DFT results

Ba5Sb2OTe (P4/mmm) / DFT-PBEsol / C13 18.42 GPa / C33 64.00 GPa / C44 14.36 GPa / Voigt-Reuss-Hill Poisson ratio ν_VRH 0.266 / longitudinal acoustic velocity (polycrystalline average) 3.411 km s⁻¹ / shear sound speed (polycrystalline) 1.925 km s⁻¹
tetragonal MnSrSb (P4/nmm), external pressure of 4.5 GPa / DFT-PBEsol / C13 58.86 GPa / C33 92.12 GPa / C44 20.72 GPa / largest local magnetic moment (spin contribution) 3.486 μB / Voigt-Reuss-Hill Poisson ratio ν_VRH 0.333 / longitudinal acoustic velocity (polycrystalline average) 4.064 km s⁻¹